{"compound": "a bilayer of SnSSe (Se-Sn-S from the bottom) on ZrS2 sliding from AbC AcB to AbC BaC stacking", "system": "sites lettered from the bottom, anions in capitals, strained to a common lattice", "method": "DFT (LDA)", "remark": "not checked against measurements", "peak interlayer shear stress out of AbC AcB stacking [MPa]": 451}